First-principles data

amorphous SiO2 with 4.1 OH per nm², reaction O-H* + HfCl4 → O-HfCl3* + HCl at a full inhibitor layer of octylphosphonic acid (bound by OctPO3H2 + OH* → PC8H18O3* + H2O; 4.1 per nm²), less one molecule per cell,, 1.45 nm² cell, gas at 10 Pa / transition-state theory on HSE06-D3(BJ)//r2SCAN+rVV10 (remark: not checked against measurements; from a constrained structure, not a true saddle; one patch of a glass that a learned potential made; the reference layer relaxed to a lower form; the slab has a lower form; the top may be a constrained point on the way into the layer; with estimated vibrations) / log10 of the first-order rate constant for reaction of the adsorbed species, in s⁻¹, at 250 °C: 8.3
bare W(110), reaction [C6H5O]* + Hf(NMe2)4 → NMe2* + [C6H5O]Hf(NMe2)3* (Hf(NMe2)4 = tetrakis(dimethylamido)hafnium) at a full inhibitor layer of phenol (bound by phenol → C6H5O* + ½ H2; 2.7 per nm²), 1.48 nm² cell, gas at 10 Pa / transition-state theory on rev-vdW-DF2//r2SCAN+rVV10 (remark: not checked against measurements; an unconfirmed saddle; the product can fall back, so it assumes a further step that takes 1 s; with estimated vibrations) / log10 of the site-normalized net reaction rate in s⁻¹ at 150 °C, with competing channels neglected: -16.8 / log10 of the site-normalized net reaction rate in s⁻¹ at 250 °C, with competing channels neglected: -17.4 / log10 of the site-normalized net reaction rate in s⁻¹ at 350 °C, with competing channels neglected: -17.7